DFT results

formula  symmetry  functional  result
Ga₂Au₃Ba  P6/mmm, no. 191  GGA-PBEsol  density 11.36 g/cm^3; mean nearest-neighbour distance 2.786 Å; length of lattice vector a 6.114 Å; c lattice constant 3.919 Å; avg. NN distance at the Au site (8 neighbors) 2.847 Å
Ga₆PSb₅  Pmm2, no. 25  r²SCAN  density 5.377 g/cm^3; mean nearest-neighbour distance 2.557 Å; length of lattice vector a 4.261 Å; b 12.80 Å; c lattice constant 5.992 Å; avg. NN distance at the Ga site (4 neighbors) 2.608 Å